{"formula": "AgBa3Sb2O9", "sg": "No. 164", "xc": "DFT-r2SCAN", "Bader volume averaged over Ag sites [Å³]": 13.4, "Bader volume averaged over Ba sites [Å³]": 22.2, "Bader volume averaged over Sb sites [Å³]": 9.1, "Bader volume averaged over O sites [Å³]": 13.1}
{"formula": "HgZnSe2", "sg": "R3m", "xc": "r2SCAN+rVV10", "avg. Bader charge (Hg) [e]": 0.42, "avg. Bader charge (Zn) [e]": 0.84, "avg. Bader charge (Se) [e]": -0.63}